Relaxed structures from a DFT study of P on C's site at the C core of the basal 90° Shockley partial in SiC (P63mc)

They can include metastable forms and reference structures, such as a clean host or a free molecule. Learned potentials proposed many of the starting structures, and made any amorphous part.

The defect in the dipole's cell (C447PSi448, charge +1), relaxed in r2SCAN:
896
Lattice="19.5527 -20.1928 -1.5565 17.7566 20.1928 1.5522 0 0 12.3107" pbc="T T T"
C 8.887 -5.505 -0.059
Si 8.93 -2.586 -0.133
C 17.578 -17.965 -0.015
Si 19.367 -17.341 -0.011
C 19.454 -15.448 -0.012
Si 15.938 -14.795 -0.012
Si 21.241 -14.821 -0.013
C 15.97 -12.905 -0.012
C 21.283 -12.92 -0.014
Si 14.206 -12.276 -0.011
Si 19.511 -12.287 -0.012
Si 24.851 -12.304 -0.02
C 14.205 -10.402 -0.012
C 19.521 -10.395 -0.012
C 24.865 -10.395 -0.015
Si 12.43 -9.794 -0.013
Si 17.743 -9.766 -0.011
Si 23.083 -9.753 -0.012
Si 28.433 -9.756 -0.016
C 12.413 -7.918 -0.018
C 17.721 -7.873 -0.01
C 23.076 -7.843 -0.009
C 28.442 -7.829 -0.009
Si 8.882 -7.363 -0.034
Si 14.174 -7.288 -0.01
Si 19.491 -7.241 -0.009
Si 24.858 -7.196 -0.009
Si 30.234 -7.203 -0.017
C 14.133 -5.409 -0.006
C 19.438 -5.351 -0.007
C 24.83 -5.285 -0.003
C 30.26 -5.287 -0.021
Si 10.659 -4.915 -0.015
Si 5.402 -4.821 -0.02
Si 15.881 -4.751 -0.005
Si 21.204 -4.706 -0.008
Si 32.08 -4.688 -0.012
Si 26.619 -4.617 0.031
C 10.669 -3.076 -0.006
C 5.488 -2.927 -0.018
C 15.782 -2.858 0.003
C 21.089 -2.811 -0.011
C 32.162 -2.783 -0.017
Si 14.004 -2.258 0.008
Si 3.782 -2.241 0.01
Si 19.272 -2.198 -0.005
Si 24.644 -2.115 0.012
Si 30.374 -2.107 -0.029
C 13.817 -0.365 0.038
C 19.063 -0.313 -0.002
C 36.007 -0.304 -0.006
C 26.564 -2.683 0.091
C 4.051 -0.347 0.069
Si 5.922 0.245 0.115
Si 12.051 0.251 0.095
Si 27.171 0.537 0.371
C 8.049 -3.071 1.409
Si 9.414 0.31 1.405
Si 25.081 0.535 1.404
C 20.229 -17.979 1.53
Si 22.035 -17.36 1.533
C 22.118 -15.464 1.527
C 16.806 -15.432 1.526
Si 18.583 -14.807 1.526
Si 23.916 -14.846 1.52
C 13.326 -12.883 1.528
C 18.623 -12.912 1.526
C 23.953 -12.936 1.52
Si 16.856 -12.282 1.526
Si 22.177 -12.292 1.524
C 11.55 -10.412 1.527
C 16.86 -10.398 1.527
C 22.191 -10.393 1.526
C 27.54 -10.404 1.522
Si 9.773 -9.813 1.525
Si 15.085 -9.779 1.528
Si 20.408 -9.761 1.528
Si 25.759 -9.75 1.525
C 9.765 -7.946 1.513
C 15.064 -7.894 1.527
C 20.392 -7.861 1.53
C 25.762 -7.83 1.529
Si 11.532 -7.336 1.53
Si 16.826 -7.258 1.53
Si 22.168 -7.224 1.53
Si 27.549 -7.185 1.534
C 6.246 -5.47 1.518
C 11.512 -5.472 1.536
C 16.775 -5.372 1.533
C 22.12 -5.33 1.531
C 27.557 -5.266 1.547
Si 8.017 -4.919 1.48
Si 13.246 -4.792 1.533
Si 18.531 -4.727 1.533
Si 23.893 -4.675 1.534
Si 29.384 -4.654 1.532
C 2.885 -2.873 1.54
C 13.17 -2.896 1.544
C 18.418 -2.833 1.535
C 23.777 -2.781 1.536
C 29.454 -2.758 1.533
Si 6.359 -2.366 1.534
Si 11.401 -2.319 1.539
Si 16.62 -2.218 1.544
Si 21.942 -2.175 1.533
Si 33.114 -2.173 1.526
C 1.341 -0.317 1.549
C 21.697 -0.293 1.531
C 33.358 -0.28 1.5
Si 19.9 0.328 1.541
Si 35.157 0.337 1.523
Si 29.925 0.395 1.524
C 8.968 2.148 1.454
C 3.352 2.194 1.548
C 19.728 2.22 1.542
Si 5.176 2.801 1.544
Si 10.77 2.788 1.525
Si 16.162 2.825 1.546
Si 21.472 2.865 1.54
Si 31.857 2.894 1.543
C 5.248 4.7 1.534
C 10.694 4.676 1.532
C 16.071 4.714 1.543
C 21.397 4.749 1.545
C 31.921 4.78 1.543
Si 7.053 5.319 1.511
Si 12.477 5.328 1.54
Si 17.842 5.357 1.543
Si 28.427 5.457 1.548
C 7.077 7.236 1.527
C 12.446 7.233 1.541
C 17.799 7.251 1.543
C 23.119 7.281 1.547
C 28.426 7.322 1.543
Si 10.656 7.861 1.538
Si 16.015 7.872 1.543
Si 21.342 7.885 1.544
Si 26.651 7.912 1.548
C 10.658 9.776 1.541
C 16.007 9.766 1.544
C 21.327 9.762 1.542
C 26.644 9.774 1.539
Si 14.23 10.405 1.544
Si 19.557 10.394 1.543
Si 24.867 10.377 1.54
C 24.864 12.247 1.536
C 14.25 12.31 1.546
C 19.569 12.286 1.544
Si 16.038 12.93 1.546
Si 21.343 12.894 1.542
C 16.093 14.824 1.549
C 21.385 14.778 1.543
Si 17.887 15.449 1.549
Si 27.661 -2.092 1.607
C 11.17 -0.413 1.602
C 16.407 -0.331 1.562
Si 3.145 0.303 1.565
Si 14.598 0.288 1.591
C 14.388 2.18 1.551
C 30.083 2.288 1.558
C 24.912 2.386 1.552
Si 26.663 2.99 1.602
C 26.666 4.846 1.574
Si 23.148 5.402 1.551
C 18.001 17.345 1.555
Si 16.252 17.994 1.551
C 28.156 -0.239 1.737
C 6.746 -0.529 1.76
C 8.263 -0.542 2.515
Si 8.807 -2.37 2.928
C 8.88 -5.494 3.032
Si 24.685 -2.119 3.044
C 24.413 -0.237 3.001
C 30.818 -0.249 3.014
Si 22.559 0.36 3.049
Si 7.929 2.752 2.995
C 7.95 4.66 3.033
C 17.573 -17.964 3.064
Si 19.362 -17.34 3.067
C 19.451 -15.447 3.065
Si 15.949 -14.782 3.066
Si 21.238 -14.82 3.064
C 15.977 -12.897 3.067
C 21.281 -12.919 3.063
Si 14.209 -12.279 3.068
Si 19.51 -12.287 3.065
Si 24.852 -12.305 3.057
C 14.208 -10.405 3.067
C 19.52 -10.395 3.067
C 24.866 -10.395 3.063
Si 12.433 -9.799 3.066
Si 17.742 -9.767 3.067
Si 23.083 -9.753 3.065
Si 28.433 -9.754 3.064
C 12.42 -7.93 3.063
C 17.721 -7.874 3.068
C 23.076 -7.844 3.068
C 28.442 -7.828 3.074
Si 8.883 -7.355 3.052
Si 14.176 -7.287 3.065
Si 19.49 -7.242 3.069
Si 24.859 -7.197 3.068
Si 30.234 -7.203 3.075
C 14.135 -5.407 3.067
C 19.436 -5.352 3.071
C 24.832 -5.288 3.069
C 30.262 -5.287 3.084
Si 5.401 -4.826 3.068
Si 10.618 -4.843 3.055
Si 15.878 -4.748 3.072
Si 21.202 -4.708 3.07
Si 32.086 -4.696 3.074
Si 26.622 -4.619 3.075
C 5.487 -2.945 3.075
C 10.573 -2.942 3.062
C 15.774 -2.853 3.079
C 21.083 -2.816 3.071
C 32.181 -2.802 3.078
C 26.572 -2.687 3.079
Si 3.775 -2.25 3.08
Si 13.988 -2.249 3.089
Si 19.269 -2.199 3.075
Si 30.411 -2.111 3.069
C 3.968 -0.35 3.107
C 13.715 -0.365 3.143
C 19.054 -0.315 3.074
C 35.997 -0.302 3.073
Si 5.757 0.242 3.144
Si 0.496 0.322 3.09
Si 17.26 0.312 3.089
Si 32.561 0.361 3.051
C 6.066 2.135 3.067
C 11.669 2.124 3.091
C 17.075 2.205 3.083
C 22.356 2.246 3.081
C 32.71 2.255 3.076
C 27.527 2.377 3.148
Si 13.464 2.789 3.092
Si 18.831 2.845 3.079
Si 24.073 2.929 3.101
Si 34.483 2.871 3.075
Si 29.277 2.998 3.093
C 13.38 4.685 3.081
C 18.743 4.731 3.081
C 24.032 4.8 3.101
C 29.3 4.851 3.083
Si 9.759 5.292 3.068
Si 15.162 5.339 3.083
Si 20.503 5.373 3.083
Si 25.784 5.443 3.107
Si 31.07 5.435 3.082
C 9.758 7.215 3.075
C 15.123 7.241 3.082
C 20.463 7.261 3.083
C 25.77 7.31 3.091
Si 7.977 7.871 3.07
Si 13.336 7.866 3.082
Si 18.684 7.878 3.082
Si 23.994 7.9 3.086
Si 29.311 7.916 3.083
C 13.332 9.77 3.083
C 18.671 9.765 3.082
C 23.982 9.767 3.08
Si 11.553 10.423 3.081
Si 16.898 10.4 3.083
Si 22.208 10.385 3.081
C 11.568 12.345 3.085
C 16.917 12.297 3.084
C 22.212 12.265 3.08
Si 18.697 12.916 3.084
Si 23.983 12.854 3.075
Si 13.365 12.953 3.084
C 18.75 14.807 3.086
C 13.41 14.852 3.085
Si 20.533 15.424 3.085
Si 15.219 15.468 3.087
C 15.325 17.366 3.087
Si 18.905 17.978 3.093
Si 11.851 0.224 3.203
Si 27.876 0.564 3.443
Si 8.317 0.217 4.325
C 8.052 -3.01 4.508
Si 29.969 0.54 4.472
C 8.789 2.085 4.509
C 20.227 -17.978 4.604
Si 22.03 -17.356 4.606
C 22.116 -15.462 4.601
C 16.804 -15.434 4.605
Si 18.582 -14.809 4.606
Si 23.913 -14.843 4.594
C 13.323 -12.89 4.607
C 18.623 -12.913 4.605
C 23.952 -12.934 4.596
Si 16.857 -12.281 4.606
Si 22.176 -12.292 4.601
C 11.551 -10.413 4.605
C 16.86 -10.397 4.607
C 22.19 -10.393 4.604
C 27.539 -10.404 4.599
Si 9.774 -9.815 4.601
Si 15.085 -9.776 4.606
Si 20.409 -9.76 4.605
Si 25.759 -9.749 4.603
C 9.767 -7.95 4.589
C 15.063 -7.891 4.605
C 20.394 -7.859 4.607
C 25.761 -7.827 4.608
Si 11.53 -7.328 4.593
Si 16.826 -7.257 4.607
Si 22.17 -7.221 4.607
Si 27.544 -7.175 4.613
C 6.254 -5.467 4.598
C 11.508 -5.46 4.586
C 16.773 -5.371 4.61
C 22.127 -5.325 4.608
C 27.534 -5.242 4.625
Si 8.016 -4.876 4.564
Si 13.251 -4.801 4.606
Si 18.529 -4.727 4.61
Si 23.905 -4.668 4.607
Si 29.338 -4.603 4.609
C 2.883 -2.868 4.618
C 13.183 -2.918 4.615
C 18.415 -2.834 4.613
C 23.812 -2.766 4.599
C 29.337 -2.63 4.605
Si 11.419 -2.368 4.631
Si 6.366 -2.305 4.611
Si 16.618 -2.218 4.618
Si 21.954 -2.172 4.603
Si 33.125 -2.174 4.608
C 1.351 -0.317 4.636
C 16.414 -0.331 4.625
C 21.699 -0.293 4.58
C 33.358 -0.282 4.606
Si 14.61 0.289 4.644
Si 19.901 0.328 4.602
Si 35.154 0.338 4.615
Si 25.121 0.387 4.6
C 3.363 2.19 4.631
C 14.404 2.182 4.624
C 19.724 2.22 4.617
C 24.959 2.285 4.633
C 30.141 2.391 4.621
Si 10.685 2.692 4.603
Si 5.193 2.789 4.625
Si 16.169 2.827 4.622
Si 21.466 2.865 4.617
Si 31.891 2.936 4.617
C 10.655 4.623 4.611
C 5.253 4.692 4.614
C 16.075 4.715 4.62
C 21.395 4.75 4.621
C 26.663 4.833 4.649
C 31.941 4.809 4.618
Si 7.057 5.31 4.591
Si 12.455 5.301 4.617
Si 17.844 5.358 4.62
Si 23.142 5.415 4.627
Si 28.427 5.446 4.631
C 7.078 7.231 4.605
C 12.436 7.219 4.618
C 17.8 7.252 4.621
C 23.115 7.289 4.625
C 28.426 7.315 4.624
Si 10.654 7.862 4.615
Si 16.016 7.873 4.62
Si 21.34 7.888 4.622
Si 26.652 7.911 4.627
C 10.658 9.777 4.619
C 16.007 9.766 4.621
C 21.326 9.765 4.621
C 26.644 9.772 4.617
Si 14.23 10.407 4.621
Si 19.556 10.395 4.621
Si 24.867 10.378 4.618
C 24.866 12.249 4.613
C 14.25 12.313 4.623
C 19.568 12.285 4.622
Si 16.038 12.931 4.623
Si 21.342 12.893 4.621
C 16.093 14.825 4.625
C 21.383 14.775 4.622
Si 17.887 15.45 4.625
C 17.999 17.349 4.63
Si 16.248 17.995 4.628
Si 27.381 -2.064 4.674
C 6.576 -0.405 4.69
Si 3.165 0.299 4.66
Si 26.67 2.972 4.676
C 11.03 -0.535 4.835
C 26.895 -0.232 4.799
C 9.488 -0.551 5.513
Si 8.972 -2.388 5.977
C 17.578 -17.965 6.141
Si 19.367 -17.341 6.145
C 19.454 -15.449 6.144
Si 15.939 -14.795 6.144
Si 21.24 -14.822 6.143
C 15.97 -12.905 6.144
C 21.283 -12.92 6.142
Si 14.206 -12.276 6.144
Si 19.511 -12.287 6.143
Si 24.849 -12.302 6.134
C 14.205 -10.402 6.143
C 19.521 -10.395 6.144
C 24.864 -10.394 6.141
Si 12.43 -9.793 6.143
Si 17.743 -9.766 6.144
Si 23.082 -9.752 6.143
Si 28.433 -9.755 6.139
C 12.413 -7.917 6.139
C 17.722 -7.873 6.145
C 23.076 -7.843 6.146
C 28.442 -7.829 6.146
Si 8.883 -7.359 6.123
Si 14.173 -7.285 6.145
Si 19.491 -7.241 6.146
Si 24.858 -7.196 6.147
Si 30.234 -7.203 6.138
C 8.889 -5.506 6.097
C 14.131 -5.406 6.148
C 19.438 -5.351 6.148
C 30.26 -5.287 6.134
Si 10.644 -4.89 6.139
Si 5.4 -4.821 6.133
Si 15.878 -4.75 6.15
Si 21.204 -4.706 6.147
Si 32.08 -4.688 6.143
C 5.477 -2.935 6.131
C 21.09 -2.811 6.144
C 32.162 -2.783 6.138
Si 19.273 -2.198 6.149
Si 30.374 -2.107 6.126
C 24.236 -0.262 6.104
C 36.005 -0.304 6.147
C 30.641 -0.216 6.079
Si 22.494 0.35 6.13
Si 32.494 0.371 6.124
C 11.692 2.122 6.142
Si 7.945 2.735 6.09
C 7.954 4.654 6.125
Si 9.758 5.291 6.144
Si 7.977 7.873 6.146
C 24.83 -5.285 6.152
Si 26.619 -4.617 6.186
C 10.651 -3.056 6.15
C 15.777 -2.857 6.157
C 26.564 -2.683 6.247
Si 13.995 -2.255 6.16
Si 3.776 -2.242 6.162
Si 24.644 -2.115 6.168
C 13.791 -0.366 6.184
C 4.034 -0.347 6.219
C 19.065 -0.312 6.152
Si 11.999 0.23 6.225
Si 0.488 0.323 6.162
Si 17.256 0.312 6.164
C 6.091 2.143 6.179
C 17.074 2.205 6.162
C 22.348 2.246 6.152
C 32.698 2.257 6.155
C 27.515 2.354 6.227
Si 13.473 2.799 6.153
Si 18.831 2.842 6.159
Si 24.067 2.933 6.155
Si 29.269 2.946 6.176
Si 34.479 2.868 6.157
C 13.384 4.69 6.155
C 18.743 4.729 6.16
C 24.029 4.802 6.159
C 29.294 4.819 6.169
Si 15.164 5.342 6.157
Si 20.504 5.372 6.161
Si 25.783 5.441 6.181
Si 31.064 5.424 6.16
C 9.758 7.216 6.152
C 15.125 7.242 6.158
C 20.464 7.261 6.161
C 25.769 7.308 6.168
Si 13.336 7.864 6.155
Si 18.684 7.878 6.16
Si 23.994 7.9 6.164
Si 29.311 7.917 6.16
C 13.334 9.767 6.158
C 18.671 9.765 6.16
C 23.983 9.767 6.158
Si 11.556 10.419 6.158
Si 16.898 10.4 6.16
Si 22.21 10.386 6.159
C 11.574 12.334 6.163
C 16.916 12.298 6.162
C 22.215 12.267 6.158
Si 18.696 12.917 6.161
Si 23.988 12.858 6.154
Si 13.368 12.95 6.164
C 13.416 14.849 6.167
C 18.749 14.808 6.163
Si 20.532 15.426 6.162
Si 15.222 15.466 6.165
C 15.332 17.364 6.168
Si 18.904 17.979 6.172
Si 5.896 0.246 6.265
Si 27.171 0.537 6.526
Si 9.409 0.221 7.333
C 8.063 -3.027 7.522
Si 8.025 -4.882 7.613
Si 25.081 0.534 7.56
C 8.972 2.113 7.565
C 20.229 -17.98 7.687
Si 22.035 -17.36 7.689
C 22.119 -15.465 7.683
C 16.806 -15.432 7.682
Si 18.583 -14.807 7.681
Si 23.916 -14.846 7.675
C 13.326 -12.883 7.683
C 18.623 -12.912 7.682
C 23.953 -12.936 7.676
Si 16.857 -12.282 7.682
Si 22.177 -12.293 7.68
C 11.55 -10.412 7.682
C 16.861 -10.398 7.682
C 22.191 -10.393 7.682
C 27.54 -10.404 7.678
Si 9.773 -9.813 7.679
Si 15.086 -9.779 7.682
Si 20.408 -9.761 7.683
Si 25.759 -9.75 7.68
C 9.766 -7.946 7.667
C 15.065 -7.895 7.681
C 20.392 -7.861 7.685
C 25.762 -7.83 7.685
Si 11.53 -7.329 7.683
Si 16.827 -7.258 7.684
Si 22.168 -7.224 7.685
Si 27.549 -7.185 7.69
C 6.253 -5.459 7.671
C 11.509 -5.463 7.687
C 16.776 -5.372 7.687
C 22.12 -5.33 7.687
C 27.557 -5.266 7.702
Si 13.245 -4.79 7.686
Si 18.531 -4.727 7.687
Si 23.893 -4.675 7.689
Si 29.384 -4.654 7.688
C 2.879 -2.875 7.693
C 13.169 -2.896 7.699
C 18.418 -2.833 7.689
C 23.777 -2.781 7.691
C 29.454 -2.758 7.688
Si 6.352 -2.37 7.67
Si 11.398 -2.312 7.682
Si 16.621 -2.217 7.695
Si 21.942 -2.175 7.688
Si 33.114 -2.173 7.682
C 1.329 -0.318 7.701
C 16.408 -0.331 7.709
C 21.697 -0.293 7.686
C 33.358 -0.28 7.655
Si 3.125 0.304 7.711
Si 14.599 0.288 7.728
Si 19.901 0.328 7.695
Si 35.157 0.337 7.678
Si 29.926 0.395 7.679
C 3.347 2.194 7.702
C 14.39 2.18 7.703
C 19.728 2.22 7.697
C 30.083 2.288 7.713
C 24.912 2.386 7.707
Si 5.172 2.803 7.69
Si 10.76 2.769 7.667
Si 16.163 2.825 7.7
Si 21.473 2.865 7.695
Si 31.857 2.894 7.699
C 5.246 4.702 7.688
C 10.691 4.667 7.686
C 16.071 4.715 7.697
C 21.398 4.749 7.7
C 26.666 4.846 7.729
C 31.921 4.78 7.698
Si 7.048 5.328 7.656
Si 12.474 5.323 7.694
Si 17.842 5.357 7.698
Si 23.148 5.402 7.707
Si 28.427 5.456 7.704
C 7.075 7.241 7.679
C 12.445 7.231 7.696
C 17.799 7.251 7.698
C 23.119 7.281 7.703
C 28.426 7.321 7.698
Si 10.656 7.861 7.692
Si 16.015 7.872 7.698
Si 21.342 7.885 7.7
Si 26.651 7.912 7.704
C 10.658 9.776 7.696
C 16.007 9.766 7.699
C 21.328 9.764 7.698
C 26.643 9.774 7.695
Si 14.229 10.404 7.699
Si 19.557 10.394 7.699
Si 24.867 10.379 7.696
C 24.865 12.248 7.691
C 14.25 12.31 7.702
C 19.569 12.285 7.699
Si 16.038 12.93 7.701
Si 21.343 12.894 7.697
C 16.093 14.824 7.704
C 21.383 14.776 7.697
Si 17.886 15.448 7.703
C 17.999 17.345 7.708
Si 16.25 17.994 7.706
Si 27.661 -2.092 7.763
C 11.154 -0.419 7.75
Si 26.663 2.99 7.757
C 6.695 -0.528 7.876
C 28.156 -0.239 7.893
C 8.208 -0.513 8.54
Si 8.792 -2.352 9.062
Si 7.933 2.775 9.104
C 17.573 -17.964 9.22
Si 19.363 -17.34 9.223
C 19.452 -15.448 9.221
Si 15.949 -14.782 9.222
Si 21.239 -14.821 9.22
C 15.977 -12.897 9.222
C 21.282 -12.919 9.219
Si 14.209 -12.279 9.223
Si 19.51 -12.287 9.221
Si 24.853 -12.306 9.213
C 14.208 -10.405 9.222
C 19.52 -10.395 9.222
C 24.866 -10.396 9.219
Si 12.433 -9.799 9.22
Si 17.742 -9.767 9.222
Si 23.084 -9.754 9.221
Si 28.433 -9.755 9.22
C 12.42 -7.929 9.215
C 17.721 -7.874 9.223
C 23.076 -7.844 9.223
C 28.442 -7.828 9.229
Si 8.883 -7.351 9.199
Si 14.177 -7.289 9.218
Si 19.49 -7.242 9.224
Si 24.859 -7.197 9.224
Si 30.234 -7.203 9.231
C 8.878 -5.488 9.173
C 14.138 -5.41 9.218
C 19.436 -5.352 9.226
C 24.832 -5.288 9.225
C 30.262 -5.287 9.239
Si 5.399 -4.826 9.218
Si 10.615 -4.837 9.205
Si 15.881 -4.749 9.225
Si 21.202 -4.708 9.226
Si 32.086 -4.696 9.229
Si 26.622 -4.619 9.231
C 5.484 -2.945 9.223
C 10.568 -2.928 9.216
C 15.78 -2.855 9.232
C 21.083 -2.816 9.226
C 32.181 -2.802 9.234
C 26.572 -2.687 9.234
Si 3.768 -2.256 9.231
Si 13.997 -2.251 9.235
Si 19.269 -2.2 9.229
Si 24.685 -2.119 9.2
Si 30.411 -2.111 9.225
C 19.053 -0.315 9.228
C 35.996 -0.302 9.23
C 24.412 -0.237 9.157
C 30.819 -0.249 9.17
Si 0.495 0.321 9.247
Si 17.259 0.312 9.24
Si 22.558 0.36 9.205
Si 32.561 0.361 9.207
C 6.065 2.129 9.214
C 11.675 2.123 9.237
C 17.074 2.205 9.237
C 22.356 2.246 9.237
C 32.71 2.255 9.231
Si 13.468 2.793 9.243
Si 18.831 2.844 9.234
Si 34.483 2.871 9.231
Si 29.277 2.998 9.248
C 7.949 4.672 9.173
C 13.382 4.686 9.235
C 18.743 4.731 9.236
C 29.3 4.851 9.238
Si 9.761 5.294 9.216
Si 15.163 5.34 9.237
Si 20.503 5.373 9.238
Si 31.07 5.435 9.237
C 9.759 7.215 9.23
C 15.124 7.241 9.237
C 20.463 7.262 9.238
C 25.77 7.31 9.247
Si 7.977 7.871 9.224
Si 13.335 7.865 9.236
Si 18.684 7.878 9.237
Si 23.994 7.901 9.241
Si 29.311 7.916 9.238
C 13.332 9.769 9.238
C 18.671 9.765 9.237
C 23.982 9.768 9.235
Si 11.554 10.423 9.236
Si 16.898 10.4 9.238
Si 22.21 10.387 9.236
C 11.568 12.345 9.24
C 16.917 12.297 9.239
C 22.215 12.268 9.235
Si 18.696 12.916 9.239
Si 23.988 12.863 9.229
Si 13.365 12.953 9.239
C 18.748 14.806 9.241
C 13.41 14.852 9.24
Si 20.531 15.423 9.238
Si 15.219 15.468 9.242
C 15.326 17.366 9.243
Si 18.901 17.978 9.247
C 3.934 -0.355 9.254
C 13.739 -0.364 9.28
Si 5.7 0.234 9.265
Si 11.9 0.232 9.301
C 27.527 2.377 9.304
Si 24.073 2.929 9.257
C 24.031 4.8 9.256
Si 25.784 5.443 9.263
Si 27.876 0.564 9.598
Si 8.165 0.34 10.237
C 8.035 -3.034 10.645
Si 29.969 0.54 10.628
C 8.774 2.131 10.638
C 9.766 -7.947 10.74
Si 11.531 -7.332 10.744
C 11.512 -5.463 10.735
Si 8.006 -4.899 10.7
C 21.697 -0.293 10.735
Si 10.694 2.699 10.744
Si 7.059 5.307 10.744
C 20.229 -17.978 10.761
Si 22.033 -17.357 10.764
C 22.118 -15.463 10.757
C 16.804 -15.434 10.761
Si 18.582 -14.809 10.761
Si 23.916 -14.846 10.751
C 13.323 -12.89 10.762
C 18.623 -12.913 10.76
C 23.953 -12.936 10.751
Si 16.857 -12.281 10.762
Si 22.177 -12.293 10.757
C 11.55 -10.411 10.759
C 16.86 -10.398 10.762
C 22.191 -10.393 10.759
C 27.539 -10.406 10.755
Si 9.774 -9.813 10.755
Si 15.085 -9.777 10.761
Si 20.409 -9.76 10.761
Si 25.76 -9.75 10.758
C 15.063 -7.892 10.76
C 20.393 -7.86 10.762
C 25.761 -7.828 10.763
Si 16.826 -7.258 10.762
Si 22.17 -7.222 10.762
Si 27.544 -7.176 10.768
C 6.246 -5.473 10.752
C 16.774 -5.372 10.765
C 22.126 -5.325 10.764
C 27.534 -5.242 10.781
Si 13.261 -4.81 10.758
Si 18.53 -4.727 10.766
Si 23.905 -4.668 10.762
Si 29.338 -4.603 10.764
C 2.886 -2.868 10.776
C 13.204 -2.929 10.768
C 18.416 -2.834 10.769
C 23.811 -2.766 10.754
C 29.336 -2.63 10.76
Si 11.449 -2.399 10.774
Si 6.359 -2.308 10.756
Si 16.621 -2.219 10.773
Si 21.954 -2.173 10.758
Si 33.125 -2.174 10.764
Si 27.38 -2.064 10.829
C 6.544 -0.401 10.81
C 1.352 -0.318 10.796
C 16.418 -0.332 10.78
C 33.359 -0.282 10.762
Si 3.164 0.298 10.822
Si 14.618 0.29 10.794
Si 19.899 0.328 10.757
Si 35.155 0.338 10.772
Si 25.121 0.387 10.755
C 3.366 2.187 10.787
C 14.403 2.182 10.779
C 19.723 2.22 10.772
C 24.959 2.285 10.788
C 30.141 2.391 10.777
Si 5.197 2.785 10.781
Si 16.17 2.828 10.776
Si 21.466 2.865 10.773
Si 31.891 2.937 10.772
Si 26.67 2.972 10.831
C 10.656 4.625 10.763
C 5.256 4.688 10.769
C 16.075 4.716 10.775
C 21.395 4.75 10.776
C 26.663 4.833 10.805
C 31.941 4.809 10.774
Si 12.458 5.304 10.771
Si 17.845 5.358 10.775
Si 23.142 5.415 10.783
Si 28.426 5.446 10.787
C 7.079 7.228 10.76
C 12.437 7.22 10.773
C 17.8 7.252 10.776
C 23.115 7.289 10.78
C 28.426 7.315 10.779
Si 10.654 7.862 10.77
Si 16.016 7.873 10.775
Si 21.34 7.888 10.777
Si 26.652 7.911 10.782
C 10.658 9.777 10.774
C 16.007 9.767 10.776
C 21.326 9.765 10.775
C 26.643 9.773 10.772
Si 14.23 10.407 10.776
Si 19.555 10.395 10.776
Si 24.868 10.379 10.773
C 14.25 12.313 10.778
C 19.568 12.285 10.777
C 24.866 12.251 10.768
Si 16.038 12.931 10.778
Si 21.342 12.893 10.775
C 16.093 14.825 10.78
C 21.382 14.776 10.776
Si 17.887 15.45 10.781
C 18 17.349 10.787
Si 16.248 17.995 10.784
C 11.207 -0.534 10.937
C 26.895 -0.232 10.954
P 9.518 -0.506 11.621
C 30.641 -0.216 12.234
C 24.236 -0.261 12.259
Si 0.492 0.323 12.322
Si 17.254 0.312 12.323
Si 22.493 0.35 12.285
Si 32.494 0.371 12.279
C 6.099 2.14 12.338
C 11.691 2.127 12.299
C 17.072 2.204 12.318
C 22.347 2.246 12.307
C 32.698 2.257 12.31
Si 7.942 2.739 12.252
Si 13.478 2.805 12.309
Si 18.831 2.842 12.314
Si 24.067 2.933 12.31
Si 29.268 2.946 12.331
Si 34.479 2.868 12.312
C 7.958 4.653 12.284
C 13.385 4.693 12.311
C 18.743 4.729 12.315
C 24.029 4.802 12.314
C 29.294 4.82 12.324
Si 9.761 5.293 12.299
Si 15.166 5.343 12.312
Si 20.503 5.372 12.316
Si 25.783 5.441 12.336
Si 31.063 5.424 12.315
C 9.759 7.216 12.307
C 15.125 7.242 12.313
C 20.463 7.261 12.316
C 25.769 7.309 12.323
Si 7.978 7.871 12.302
Si 13.337 7.865 12.311
Si 18.684 7.878 12.315
Si 23.994 7.9 12.319
Si 29.311 7.917 12.315
C 13.334 9.768 12.313
C 18.671 9.765 12.315
C 23.982 9.768 12.313
Si 11.556 10.419 12.314
Si 16.898 10.4 12.315
Si 22.209 10.385 12.314
C 11.574 12.334 12.318
C 16.916 12.298 12.317
C 22.212 12.265 12.313
Si 18.697 12.917 12.316
Si 23.985 12.853 12.308
Si 13.368 12.95 12.319
C 13.416 14.849 12.322
C 18.75 14.808 12.319
Si 20.533 15.426 12.318
Si 15.222 15.466 12.321
C 15.332 17.364 12.324
Si 18.906 17.978 12.33
C 27.515 2.354 12.382
